Computed values

compound	symmetry	functional	remark	ΔE_mix vs. R3m KNS3 and R3m AgNS3 [meV atom⁻¹]
KAgN2S6	R3m	DFT (LDA)	doubtful: it includes the strain energy of another functional's geometry	20.33